Simulation summary

When a free-standing 0.44 nm diameter [100] nanowire of NbAs [I41md] (3 atoms per repeat, as NbAs2) is calculated with RPBE on rescaled r²SCAN geometries, the density of states at the Fermi level is 0.680 states/(eV atom).
When COOH(ads) → CO(ads) + OH(ads) on mixed-terminated (Al/Ir) IrAl(110) is calculated with harmonic transition-state theory on optB88-vdW//rev-vdW-DF2 (remark: the same calculation in rev-vdW-DF2 missed its lab check on barriers), the log10 of the forward rate constant in s⁻¹ (200 °C) is 5.1, the log10 of the forward rate constant in s⁻¹ (300 °C) is 6.5, the log10 of the forward rate constant in s⁻¹ (400 °C) is 7.5 and the log10 of the backward rate constant in s⁻¹ (300 °C, per site at unit coverages) is -2.6.
We ran rev-vdW-DF2 on r²SCAN+rVV10 geometries on Mo single atom on free-standing 1L h-BN with a four-atom vacancy cluster (one N plus three neighbours) terminated by 6 H, one per rim atom (remark: the same calculation in r2SCAN+rVV10 missed its lab check) and found that its energy relative to the free atom (at the transition state for passing through) is 0.82 eV and its energy relative to an adatom on the pristine sheet (at the transition state for passing through) is 1.08 eV.
When GaAs (space group F-43m) doped with Zn to 1.4×10²¹ cm⁻³ (6.25% substitution of Ga) (periodic dopants in charge state q = 0, undoped lattice parameters from r2SCAN, w/o SOC) is calculated with TASK on r²SCAN geometries (remark: the same calculation in HSE06 missed its lab check), the calculated change in the band gap on doping (between the host-like band edges) is 0.002 eV.
When N on O's site next to interstitial H in HfO2 [Pca21] (in its lowest form at each charge) is calculated with DFT (r2SCAN) (remark: not checked against measurements), the lowest principal value of the elastic dipole (positive if it expands the crystal) (charge -2, Fermi level at the valence band top) is 1.8 eV, the middle principal value of the elastic dipole (positive if it expands the crystal) (charge -2, Fermi level at the valence band top) is 10.5 eV and the highest principal value of the elastic dipole (positive if it expands the crystal) (charge -2, Fermi level at the valence band top) is 15.7 eV.
We ran optB88-vdW//rev-vdW-DF2 on the reaction of adsorbed ScCp2Cl with adsorbed AlCl3 to give adsorbed ScCp2 and adsorbed AlCl4 on the Al/Sc-terminated (111) surface of Al3Sc (remark: this method puts whole depositions too far uphill) and found that its reaction energy (each species adsorbed separately) is 0.67 eV.
When arsenic replacing silicon (AsSi) in β-Si3N4 (overall spin moment 0 μB when the defect charge is -1, 1 μB when it is -2) is calculated with hybrid DFT (HSE06) (remark: it has rearranged away from the named sites; one charge is never the lowest (negative U); the carrier changes its orbital on the way; such barriers missed their lab check, and real ones can be far lower), the Marcus capture barrier (electron capture at charge -1) is 0.11 eV and the Marcus capture barrier (hole capture at charge -2) is 1.91 eV.
When an O atom (neighbours Ga at 1.97 Å (which has 5 O), Ga at 2.07 Å (4 O), Zn at 2.14 Å (4 O), In at 2.14 Å (4 O); 2.35 Å from the defect) with the most spin in its sphere at an O vacancy (charge +1; the missing O was bonded to 1 In, 1 Ga and 1 Zn; nearest metals Ga at 1.7 Å, Zn at 1.9 Å, In at 2.1 Å, Zn at 3.3 Å and In at 3.4 Å) in amorphous In-Ga-Zn oxide (In:Ga:Zn = 2:1:2) is calculated with DFT (r2SCAN) (remark: a learned potential made the glass; this form is never the stable one in HSE06), the net s spin on the atom (in its PAW sphere) is 0.011 electrons and the net p spin on the atom (in its PAW sphere) is 0.077 electrons.
When the antimony-nitrogen pair (Sb(Si)–N(i)) in c-Si (charge 0, Cs symmetry, local vibrational mode: the 2nd highest of 3) is calculated with DFT (r2SCAN), the share of the mode's kinetic energy (on the defect's N) is 0.60, the share of the mode's kinetic energy (on a Si 1.74 Å from the defect's N) is 0.26, the share of the mode's kinetic energy (on a Si 1.71 Å from the defect's N) is 0.10, the share of the mode's kinetic energy (on a Si 1.79 Å from the defect's N) is 0.02 and the angle of the motion from a ⟨111⟩ direction (for the defect's N) is 22 degrees.
When C2H4* → 2 CH2* on the Si-terminated TiSi(210) surface (b < c < a) is calculated with optB88-vdW//rev-vdW-DF2 (remark: not checked against measurements), the reaction energy (each species adsorbed separately) is -0.30 eV.
When an O atom (bonded to 1 In and 2 Ga; 2.12 Å from the defect) at interstitial H (charge +1; as a hydroxyl; nearest metals Zn at 2.4 Å, In at 2.5 Å, In at 2.8 Å, Ga at 2.9 Å and Zn at 2.9 Å) in amorphous In-Ga-Zn oxide (In:Ga:Zn = 1:3:2) is calculated with DFT (r2SCAN) (remark: not checked against measurements; a learned potential made the glass; without the cell's charged background, about 0.2 eV higher per unit of positive charge; with the core hole its sign may differ), the initial-state O 1s binding-energy shift (relative to its element's mean in the defect-free film) is -0.12 eV and the initial-state O 1s binding-energy shift (relative to the same atom without the defect) is 0.04 eV.
When a Zn atom (neighbours O at 1.91, 1.96, 1.99 and 2.17 Å; nearest metal Ga at 2.85 Å; 4.55 Å from the defect) at an O vacancy (charge +1; the missing O was bonded to 2 Ga and 1 Zn; nearest metals Ga at 1.8 Å, Zn at 2.5 Å, Ga at 2.7 Å, Zn at 3.6 Å and Ga at 3.7 Å) in amorphous Ga-Zn mixed oxide with a molar Ga-to-Zn ratio of 1:1 is calculated with DFT (r2SCAN) (remark: not checked against measurements; a learned potential made the glass; the isotropic part lacks core polarization; this form is never the stable one in HSE06), the isotropic ⁶⁷Zn hyperfine coupling is 12.7 MHz, the principal ⁶⁷Zn hyperfine value (smallest in size) is 12.1 MHz, the principal ⁶⁷Zn hyperfine value (middle in size) is 12.3 MHz and the principal ⁶⁷Zn hyperfine value (largest in size) is 13.6 MHz.
When a freestanding 2.97 nm thick membrane with (111) surface orientation, made of cubic CoSi2 [#225] (29-layer slab, Si-terminated on both sides, outermost Si–Si interlayer spacing 1.53 Å before relaxation) is calculated with RPBE on rescaled r²SCAN geometries, the density of states at the Fermi level is 0.391 states/(eV atom).
We ran r²SCAN + Boltzmann transport on bcc Mo(100) after random deposition of 3.8 Cl atoms/nm² and subsequent annealing (2-sample average, 159 Å² lateral cell) (remark: this method missed its lab check; the bare face reconstructs in this cell) and found that its diffuseness 1 - p of electron scattering (share of drift momentum lost, 0 if specular) is 0.746 and its added resistivity times thickness per surface of a thick film is 9.54 μΩ cm nm.
When a near-interface Ge2O≡Ge• center with added F in HfO2/Ge(001) (0.3 Å above the lower Ge(001)/HfO2 interface, in the Ge, interface 2) is calculated with DFT (r2SCAN) (remark: one site in one model; the site was built around H, so may be tight; a lower structure may be missing; not checked against measurements), the binding energy (positive if bound) relative to interstitial F 7.1 Å into the Ge (Fermi level at the VBM of Ge) is 1.63 eV, the binding energy (positive if bound) relative to interstitial F 7.1 Å into the Ge (Fermi level at mid-gap of Ge) is 1.37 eV and the binding energy (positive if bound) relative to interstitial F 7.1 Å into the Ge (Fermi level at the CBM of Ge) is 1.11 eV.
When a vacuum-separated Hf0.5Zr0.5O2 (100) slab containing 12 cation planes and constructed from the antipolar orthorhombic structure (space group Pbca) (indices in the a, b, c = 10.0, 5.2, 5.1 Å setting, Hf/Zr alternating plane by plane, adsorbate-free) is calculated with r²SCAN on r²SCAN+rVV10 geometries (remark: not checked against measurements), the surface energy (mean of both faces) is 1.99 J/m2, the energy relative to the bulk monoclinic (P21/c) phase is 314.7 meV per cation, the energy of the crystal that it was cut from relative to the bulk monoclinic (P21/c) phase is 40.9 meV per cation and the magnitude of the difference between its faces' vacuum levels is 0.00 eV.
When a two-atom system of uncharged B and Ir in free space (state: lowest found, energy reference: free atoms) is calculated with scalar-relativistic CCSD(T) (remark: not checked against measurements; lacks spin-orbit coupling, which matters here), the interaction energy (1.3 Å apart) is 2.245 eV, the interaction energy (1.4 Å apart) is -1.431 eV and the interaction energy (1.5 Å apart) is -3.481 eV.
We ran LC-ωPBE-D3(BJ)/SMD//B3LYP-D4 on the aqueous cleavage of the B-O bond of [B(OH)F2-OSiH3]⁻ (a cluster model of borosilicate glass) by water (helped by H3PO4) (dissociative mechanism, 3 additional explicit waters, etchant concentration 1 mol/L) (remark: this method missed its lab check) and found that its Gibbs energy barrier at 25 °C (largest rise from the reactants or any minimum reached first) is 77.9 kJ/mol and its log10 of the Eyring rate per bond in s⁻¹ (25 °C, 1 mol/L of etchant) is -0.9.
When O at the Σ3 (112)[1-10] symmetric tilt grain boundary in fcc Cu (1.6 solute atoms per nm²) is calculated with DFT (PBEsol) (remark: the same calculation in r2SCAN missed its lab check), the segregation energy from its most stable site in bulk Cu (negative if bound) (most stable site) is -0.77 eV.
When an extra Cs atom in organosilicate glass (SiCOH) with CH2 as a quarter of its bridges (in charge state +1, mean value across supercells) is calculated with DFT (r2SCAN) (remark: the glass is a bond-switching model), the Bader charge of Cs (at the transition state of migration) is 0.90 e, the net spin moment (at the transition state of migration) is 0 μB, the distance from Cs to its nearest atom (at the transition state of migration) is 2.71 Å and the strain energy of the glass (at the transition state of migration) is 0.93 eV.
We ran LAK on r²SCAN geometries on a Ga atom (bonded to 5 O at 1.89 to 2.16 Å) in amorphous Ga-Zn mixed oxide with a molar Ga-to-Zn ratio of 5:1 (defect-free, melt-quenched sample 2) (remark: such values missed their lab check; a learned potential made the glass) and found that its quadrupole coupling C_Q of ⁷¹Ga is -11.6 MHz.
We ran r²SCAN+rVV10 on an O atom (in a molecule with no bond to the surface; bonded to C; accepting 2 H bonds from O) of intact adsorbed CF3COOH on α-cristobalite SiO2(101) surface with 4.9 single silanol groups per nm² (surface coverage 0.61 nm⁻²) and found that its bond length O-C is 1.22 Å, its shortest hydrogen-bond length from H to its acceptor (accepted from O) is 1.81 Å and its height above the adsorbate-free surface's top heavy atom is 1.2 Å.
When Si–O bond cleavage in the borosilicate glass cluster model Si(OH)3–OB(OH)3⁻ by aqueous HF2⁻ (3 added explicit waters, c(etchant) = 1 mol/L, along the associative path) is calculated with ωB97M-V/C-PCM//B3LYP-D4 (remark: this method missed its lab check; the change with temperature is unreliable; continuum solvation is poor at so high a charge), the log10 of the Eyring rate per bond in s⁻¹ (80 °C, 1 mol/L of etchant) is 2.7.
When an O atom (bonded to 3 Ga; 3.07 Å from the defect) at interstitial H (charge -1; as a hydroxyl; nearest metals Ga at 2.5 Å, Ga at 2.6 Å, Ga at 2.6 Å, Ga at 2.7 Å and Ga at 3.0 Å) in a-Ga2O3 is calculated with LAK on r²SCAN geometries (remark: such values missed their lab check; a learned potential made the glass; metals trap two of the electrons, and in HSE06 such forms are almost never as stable as charge +1), the quadrupole coupling C_Q of ¹⁷O is 4.92 MHz.
We ran scalar-relativistic r²SCAN on a two-atom system of uncharged Ca and Hf in free space (state: lowest found, energy reference: free atoms) (remark: not checked against measurements; lacks spin-orbit coupling, which matters here) and found that its interaction energy (2.8 Å apart) is -0.639 eV.
We ran r²SCAN+rVV10 on untwisted double-layer MoS2 with staggered AbA BcB stacking order (out-of-plane pressure of 4 GPa, stacking labeled bottom to top, anions in uppercase) (remark: not checked against measurements) and found that its electron transfer from the lower layer to the upper is 3.79 ×10¹² cm⁻².
When a surface Al atom (bonded to 3 N, and to Cl of the adsorbate; level with the adsorbate-free surface's top heavy atom) beside intact adsorbed AlMe2Cl on bare AlN(10-10) (coverage 1.08 per nm²) is calculated with r²SCAN ΔSCF on r²SCAN+rVV10 geometries (remark: its lab check passed, but had no case like this; its calibration, in a metal, may not carry over; at best metastable, as a reacted form is lower), the core-level Al 2p3/2 binding energy (from the vacuum level of the adsorbate-free surface, calibrated to one measured line) is 78.16 eV.
We ran transition-state theory on rev-vdW-DF2//r²SCAN+rVV10 on the reaction H* + H* → H2(g) (recombinative desorption) at neighbouring atoms of two dimers in one row (Si-H and C-H) on Si(001) 2×1 surface without co-adsorbates (lateral cell area of 2.36 nm²) (remark: r2SCAN+rVV10 missed its lab check on barriers; a state with two lone dangling bonds may have a lower, spin-polarized form) and found that its log10 of the rate constant of crossing the barrier in s⁻¹ (400 °C) is -3.8, its log10 of the rate constant of crossing the barrier in s⁻¹ (600 °C) is 0.2, its log10 of the rate constant of crossing the barrier in s⁻¹ (800 °C) is 2.7 and its log10 of the rate constant of crossing the barrier in s⁻¹ (1000 °C) is 4.4.
When tetragonal WSi2 [#139] (C11b, compression ∥ [110], all other σij = 0) is calculated with RPBE, the true compressive stress (at 12% compressive strain) is 68.8 GPa and the true compressive stress (at 14% compressive strain) is 80.1 GPa.
When (Sc, Nb)-codoped t-HfO2 (P42/nmc) with dopants on 6.25% and 6.25% of cation sites, respectively (σ = 0, single SQS configuration, Hf28Sc2Nb2O64) is calculated with r²SCAN+rVV10, the effective coordination number of Sc is 6.2, the mean bond length of Sc is 2.148 Å, the effective coordination number of Hf is 6.6, the mean bond length of Hf is 2.131 Å, the effective coordination number of Nb is 4.6 and the mean bond length of Nb is 1.937 Å.
We ran ωB97M-V//ωB97X-D3(BJ) on the gas-phase dissociation iPr-amd⁻ → (CH3)2CHNC(CH3)NC(CH3)2 + H⁻ (parent molecule: the neutral radical of the N,N'-diisopropylacetamidinato ligand) (remark: not checked against measurements) and found that its dissociation energy at 0 K is 2.45 eV.
When gaseous SiBr3 (name: tribromosilyl radical) is calculated with r²SCAN-D4//ωB97X-D3(BJ), the adiabatic ionization energy is 7.71 eV.